When trigonal Sc₄B₂N₃ (10-12) in P-3m1 is calculated with r2SCAN meta-GGA, the surface energy γ is 1.85 J/m2.
We ran r²SCAN+rVV10 on the neutral V_Te defect in rhombohedral K₁₂Hg₂AsTe₅ in R-3m (μ_Te at the Te-rich limit) and found that its defect formation energy is 3.93 eV.
We ran r2SCAN meta-GGA on monoclinic LiSr₂Mg₂AlN₄ in P2₁/m and found that its net magnetization is 0.00 Bohr magnetons per atom.
We ran r²SCAN+rVV10 on InAl2Sb3 in Imm2 and found that its average volume per atom is 30.9 A^3/atom.
We ran r²SCAN+U on orthorhombic ZnTiO₃ (010) in Imma and found that its adsorption energy of H₂O at a cation site is -1.07 eV, its adsorption energy of NH₃ at a cation site is -1.39 eV and its E_ads(H₂O) − E_ads(NH₃) on a metal or metalloid ion is 0.32 eV.
We ran r2SCAN meta-GGA on orthorhombic SrCa(CO₃)₂ (102) in Pmc2₁ (remark: may be polar) and found that its surface energy γ is 0.69 J/m2.
When monoclinic Fe₂Pt₃Al (310) in C2/m is calculated with r2SCAN meta-GGA, the work function is 4.82 eV.
When the (11-22) surface of La5Sn3Se in P63/mcm is calculated with r²SCAN+rVV10, the work function is 3.09 eV.